BaZn2(PO4)2 (P21/c), N on O's site, site 4e at 0.23 0.08 0.8, in the growth that favours it most by r²SCAN with HSE06 band edges -> formation energy with Fermi level at valence band top (charge +1) 1.35 eV, formation energy with Fermi level at valence band top (charge 0) 2.47 eV, formation energy with Fermi level at valence band top (charge -1) 5.36 eV
Sr₄AlNbO₈ (strontium aluminum niobium oxide) (P2₁/c), (001) surface plane, Sr termination above O, from the bulk band edges by r2SCAN meta-GGA -> ionization potential 3.51 eV